Calculated properties

We ran r²SCAN + spin-orbit coupling on monoclinic Ba3IrO6 (barium iridium oxide) (C2/m, No. 12) and found that its Ir orbital moment for magnetization along [304] is -0.020 Bohr magnetons and its Ir orbital moment for magnetization along the b axis is -0.026 Bohr magnetons.